When the elementary step cyclo[CH(O)CH₂CH₂CHCHCH₂CH₂CH]* → cyclo[C(O)CH₂CH₂CHCHCH₂CH₂CH]* + H* on the Pt(111) surface is calculated with r2SCAN+rVV10//rev-vdW-DF2 (remark: the same calculation in rev-vdW-DF2 missed its lab check; the barrier may be far too high, as the top wasn't joined to the reactant; no saddle, as the path falls straight to the products), the energy of the proposed path's top above the adsorbed reactant is 0.25 eV.
We ran rev-vdW-DF2 on Ir(CH₂CHCH₂)₃* dissociation into Ir(CH₂CHCH₂)₂* and CH₂CHCH₂* on Ir(111) with 5.6 preadsorbed NH per nm² (slab area 1.61 × 10⁻¹⁴ cm² per cell) (remark: this method missed its lab check on clean surfaces' barriers; the layer has a lower arrangement that the search missed; the search may have missed a lower arrangement of the layer; no saddle, and the path may rise further) and found that its energy of the proposed path's top above the adsorbed reactant is 0.76 eV.
We ran r2SCAN+rVV10//rev-vdW-DF2 on the elementary step Al(CH₃)ClI* → Al(CH₃)Cl* + I* on D0₂₃-type ZrAl₃(110) with Al termination (remark: the same calculation in rev-vdW-DF2 missed its lab check; no saddle, as the path falls straight to the products; the top lies below the separated reactants or products) and found that its energy of the proposed path's top above the adsorbed reactant is -0.09 eV and its energy of the proposed path's top relative to the gas-phase reactant is -2.21 eV.
We ran RPBE//rev-vdW-DF2 on the reaction Al(C2H5)3* → Al(C2H5)2* + C2H5* on Al-terminated θ-CuAl2(001) precovered with 1.1 iPr-amd per nm² (1.83 nm² cell, iPr-amd: N,N'-diisopropylacetamidinate) (remark: the surface itself rearranges; the layer rearranges into a higher form than its reference, and a lower one may exist; no saddle was found on the path; the reactant is unbound in this method, so this means little) and found that its energy of the proposed path's top above the adsorbed reactant is 0.02 eV.
We ran optB88-vdW//rev-vdW-DF2 on the reaction Ru(PhEt)(chd)* → Ru(PhEt)* + chd* on Ru(10-15) precovered with 5.9 CO per nm² (1.69 nm² cell, PhEt: ethylbenzene, chd: 1,3-cyclohexadiene) (remark: the same calculation in rev-vdW-DF2 missed its lab check on clean surfaces' barriers; a bond is so stretched that an adsorbate may be little more than its pieces; an adsorbate's ring lies on the surface, and has nearly left its metal; the barrier may be far too high, as the path may not begin at the reactant's lowest pose; the barrier may be far too high, as the top wasn't joined to the reactant; no saddle, as the path falls straight to the products) and found that its energy of the proposed path's top above the adsorbed reactant is 0.57 eV.
We ran rev-vdW-DF2 on H transfer to the surface (SiH₂I₂* → SiHI₂* + H*) on the Si-terminated TaSi₂(10-12) slab with a preadsorbed Br layer of 7.9 atoms nm⁻² (slab area 1.53 × 10⁻¹⁴ cm² per cell) (remark: this method missed its lab check on clean surfaces' barriers; the surface itself rearranges; an adsorbed state may be short-lived; it may split as it lands; the layer has a lower arrangement that the search missed; the layer rearranges into a higher form than its reference, and a lower one may exist; may include a further rebuilding of the surface; the barrier may be far too high, as the top wasn't joined to the reactant; no saddle, as the path falls straight to the products) and found that its energy of the proposed path's top above the adsorbed reactant is 2.07 eV.
When H transfer to the surface (SiH₃N(CH₃)₂* → SiH₂N(CH₃)₂* + H*) on the Si-terminated NbSi₂(10-12) slab with a preadsorbed I layer of 5.2 atoms nm⁻² (slab area 1.53 × 10⁻¹⁴ cm² per cell) is calculated with r2SCAN+rVV10//rev-vdW-DF2 (remark: the same calculation in rev-vdW-DF2 missed its lab check on clean surfaces' barriers; an adsorbed state may be short-lived; the surface itself rearranges; the layer rearranges into a higher form than its reference, and a lower one may exist; no saddle, as the path falls straight to the products), the energy of the proposed path's top above the adsorbed reactant is 0.20 eV.
When the decomposition of Si₂H₆* to SiH₃SiH₂* + H* over Co/Si-terminated CoSi(100) in the presence of coadsorbed CO (3.4 nm⁻²) (slab area 1.17 × 10⁻¹⁴ cm² per cell) is calculated with optB88-vdW//rev-vdW-DF2 (remark: the same calculation in rev-vdW-DF2 missed its lab check on clean surfaces' barriers; it may split as it lands; no saddle was found on the path), the energy of the proposed path's top above the adsorbed reactant is 0.04 eV.
When ScBr₃* dissociation to ScBr₂* and Br* on the Al/Sc-terminated Al₃Sc(111) surface at a preadsorbed H coverage of 10.3 nm⁻² (slab area 1.16 × 10⁻¹⁴ cm² per cell) is calculated with r2SCAN+rVV10//rev-vdW-DF2 (remark: the same calculation in rev-vdW-DF2 missed its lab check on clean surfaces' barriers; the barrier may be too high, as the path starts above the reactants' lowest state; no saddle was found on the path), the energy of the proposed path's top above the adsorbed reactant is 1.11 eV, the energy of the proposed path's top relative to the gas-phase reactant is -1.56 eV and the energy of the proposed path's top less that on the clean surface, both relative to the gas is 0.93 eV.
When the reaction SiI* → I* + Si* on Si/Ti-terminated C54-TiSi2(131) (axes a < b < c) is calculated with optB88-vdW//rev-vdW-DF2 (remark: the same calculation in rev-vdW-DF2 missed its lab check; no saddle was found on the path), the energy of the proposed path's top above the adsorbed reactant is 0.00 eV.
We ran r2SCAN+rVV10//rev-vdW-DF2 on AlBr₂* dissociation to AlBr* + Br* at the (110) surface of molybdenum (remark: the same calculation in rev-vdW-DF2 missed its lab check; no saddle, as the path falls straight to the products; the top lies below the separated reactants or products) and found that its energy of the proposed path's top above the adsorbed reactant is -0.06 eV.
We ran RPBE//rev-vdW-DF2 on CH₃C(CH₂)(CH₃)N* → CH₃C(CH₂)CH₃* + N* on Si-terminated Mo₃Si(110) with 14.8 N nm⁻² preadsorbed (slab area 1.35 × 10⁻¹⁴ cm² per cell) (remark: the surface itself rearranges; the layer rearranges into a lower form than its reference; the layer has a lower arrangement that the search missed; counts from the reactant's rearranged layer; the top may be too high, as its layer is in a higher form than the reactant's; may include a further rebuilding of the surface; no saddle, and the path may rise further) and found that its energy of the proposed path's top above the adsorbed reactant is 1.50 eV and its energy of the proposed path's top above the separately adsorbed products is 0.24 eV.
When the reaction CH3CH(CH2)O* → CH3CHCH2* + O* on Si/Ti-terminated Ti5Si3(0001) is calculated with rev-vdW-DF2 (remark: this method missed its lab check; the program warned about an electronic state; no saddle, as the path falls straight to the products), the energy of the proposed path's top above the adsorbed reactant is 0.02 eV.
When the reaction SiBrI* → SiBr* + I* on Sc/Si-terminated ScSi(010) (axes c < a < b) is calculated with RPBE//rev-vdW-DF2 (remark: no saddle was found on the path; further bonds break past the saddle), the energy of the proposed path's top above the adsorbed reactant is 0.14 eV.
When the reaction Zr(CH3O)(MeCp)2* → Zr(MeCp)2* + CH3O* on Si-terminated ZrSi2(021) (axes c < a < b) is calculated with optB88-vdW//rev-vdW-DF2 (remark: the same calculation in rev-vdW-DF2 missed its lab check; the barrier may be far too high, as the top wasn't joined to the reactant; no saddle, as the path falls straight to the products), the energy of the proposed path's top above the adsorbed reactant is 0.90 eV.